Calculated properties

SrPbRu₂O₆ (Pmma), ordered, space group Pmma, 67% unlike pairs
functional: PBEsol
density of states within about 0.4 eV of the Fermi level: 0.581 states/eV per atom
spin polarisation near the Fermi level: -22.95 %
largest spin moment on one atom: 1.146 μB

CoPdNi₂ (Pmm2), (010) biaxial strain, ε = +2.4%
functional: PBEsol
longest distance from Ni to its first shell of neighbours: 2.752 Å
strain normal to the (010) plane: -1.937 %

AlSc₂N₃ (Immm), uniaxially strained by +1% along [001]
functional: PET-MAD-S 1.6 (machine-learned potential)
volume: 10.4 Å³/atom

W₂SeTe₃ (P3m1), (0001) biaxial strain, ε = -0.8%
functional: PBE+D3(BJ)
remark: without LO-TO splitting
highest zone-center phonon frequency: 276 cm-1